Computed values

When a thin film exposing the (110) face of AsSn3Te2 (thickness: approx. 12 Å, indexing: ordered cell, substitution: Hf for outermost Sn) is calculated with PBEsol, the work function is 3.9 eV.